Simulation summary

Q: What does WC give for a (1 1 0)-oriented surface of L10 PtNi (space group #123) (9.5 Å thin film) (remark: doubtful: it includes the strain energy of another functional's geometry)?
A: The surface energy is 2.41 J/m².